monoclinic hafnium dioxide, nearest-neighbor Ca_Hf–Sr_Hf pair by hybrid DFT (HSE06) (remark: the host may rearrange around Ca_Hf–Sr_Hf(-2)) => metastable (3−/2−) defect level above the top of the valence band 2.42 eV, metastable (3−/2−) defect level below the bottom of the conduction band 3.27 eV
monoclinic indium gallium zinc oxide in P2/m, no. 10, nearest-neighbor N_O–W_In pair, an ordered alloy by hybrid DFT (HSE06) => metastable (3+/4+) defect level above the top of the valence band 2.07 eV, metastable (3+/4+) defect level below the bottom of the conduction band 0.91 eV
zincblende Si0.5Ge0.5, nearest-neighbor As_Si–F_i pair, an ordered alloy by DFT (r2SCAN) (remark: As_Si–F_i(+2) can rearrange into a lower defect) => metastable (+/2+) defect level above the top of the valence band 0.14 eV
A-type lanthanum(III) oxide, nearest-neighbor Si_La–H_i pair by hybrid DFT (HSE06) => metastable (2−/−) defect level above the top of the valence band 4.22 eV, metastable (2−/−) defect level below the bottom of the conduction band 1.09 eV
Si2N2O in Cmc21, Al on Si's site next to interstitial H by hybrid DFT (HSE06) => metastable (−/0) defect level above the top of the valence band 5.63 eV, metastable (−/0) defect level below the bottom of the conduction band 0.98 eV, metastable (2−/−) defect level above the top of the valence band 3.88 eV, metastable (2−/−) defect level below the bottom of the conduction band 2.72 eV
β-trisilicon tetranitride, nearest-neighbor Al_Si–Si_N pair by hybrid DFT (HSE06) => metastable (2+/3+) defect level above the top of the valence band 0.21 eV, metastable (2+/3+) defect level below the bottom of the conduction band 5.57 eV, metastable (+/2+) defect level above the top of the valence band 1.86 eV, metastable (+/2+) defect level below the bottom of the conduction band 3.92 eV, metastable (0/+) defect level above the top of the valence band 1.75 eV, metastable (0/+) defect level below the bottom of the conduction band 4.02 eV
3C-gallium(III) phosphide, nearest-neighbor Mg_Ga–V_P pair by DFT (r2SCAN) => metastable (+/2+) defect level above the top of the valence band 0.08 eV, metastable (0/+) defect level above the top of the valence band -0.06 eV
monoclinic zirconium oxide, nearest-neighbor N_O–Ti_Zr pair by hybrid DFT (HSE06) (remark: N_O–Ti_Zr(+7) may not be converged) => metastable (6+/7+) defect level above the top of the valence band 0.51 eV, metastable (6+/7+) defect level below the bottom of the conduction band 4.70 eV
α-aluminium oxide in R-3c, no. 167, nearest-neighbor F_O–Mg_Al pair by DFT (r2SCAN) => metastable (2−/−) defect level above the top of the valence band 6.71 eV
wurtzite aluminium nitride in P63mc, no. 186, nearest-neighbor Ca_Al–Li_Al pair by DFT (r2SCAN) => metastable (−/0) defect level above the top of the valence band 0.75 eV, metastable (2−/−) defect level above the top of the valence band 1.15 eV
cubic yttrium(III) oxide in Ia-3, no. 206, nearest-neighbor F_O–H_i pair by hybrid DFT (HSE06) => metastable (+/2+) defect level above the top of the valence band 4.90 eV, metastable (+/2+) defect level below the bottom of the conduction band 0.76 eV, metastable (0/+) defect level above the top of the valence band 1.41 eV, metastable (0/+) defect level below the bottom of the conduction band 4.25 eV
diamond cubic elemental silicon, nearest-neighbor Bi_Si–F_i pair by hybrid DFT (HSE06) => metastable (+/2+) defect level above the top of the valence band 0.79 eV, metastable (+/2+) defect level below the bottom of the conduction band 0.35 eV